{"compound": "anatase TiO2", "space_group": "I41/amd", "method": "GW (G0W0 from PBE)", "calculated energy band gap [eV]": 3.52, "lab value": "band gap 3.2 eV (anatase)"}